DFT results

Compound & Space group & Case & Theory & Remark & Result \\
\hline
disilicon dinitride oxide & Cmc2$_{1}$ & substitutional Ni on the Si site & r²SCAN with HSE06 band edges & further charges may be stable & (0/+) charge transition level above the VBM 0.64 eV; (0/+) charge transition level below the CBM 5.96 eV; (-/0) charge transition level above the VBM 1.54 eV; (-/0) charge transition level below the CBM 5.06 eV; (2-/-) charge transition level above the VBM 3.77 eV; (2-/-) charge transition level below the CBM 2.84 eV \\
Au$_{3}$F$_{8}$ & P2$_{1}$/c & neutral vacancy on the F sublattice, Wyckoff position 4e at (0.18, 0.6, 0.36), F-rich limit & r²SCAN+rVV10 & - & formation energy 2.4 eV \\
RbZn$_{2}$(HPO$_{4}$)(PO$_{4}$) & P$\bar{1}$ & substitutional Li on the Zn site, on the 2i (0.31, 0.39, 0.89) site & r²SCAN with HSE06 band edges & further charges may be stable & (-/0) charge transition level above the VBM 2.00 eV; (-/0) charge transition level below the CBM 3.95 eV \\
UTiSe$_{4}$ & P2/m & - & r²SCAN+rVV10 & - & total magnetic moment per atom 0.3 Bohr magnetons per atom \\